First-principles data

Formula  Space group  Case  Method  Surface energy [J/m²]
cubic H1 Ho1 O1(110) slab  F-43m  9.2 Å film  PBEsol  1.03